- Zr₂SBr₂ (#166): r2SCAN with spin-orbit coupling band gap by r2SCAN with spin-orbit coupling 0.00 eV
- LiTaNb₂N₄ (#51): r2SCAN with spin-orbit coupling band gap by r2SCAN with spin-orbit coupling 0.00 eV